DFT results

With r²SCAN, we obtain for Au2Ga3La (space group P6/mmm, no. 191) a ρλ along the worst axis of 13.7 ×10⁻¹⁶ Ω m².

Calculations on Mg7Sn5 (space group C2/m, no. 12) with r²SCAN yield a ρλ along the worst axis of 115 ×10⁻¹⁶ Ω m².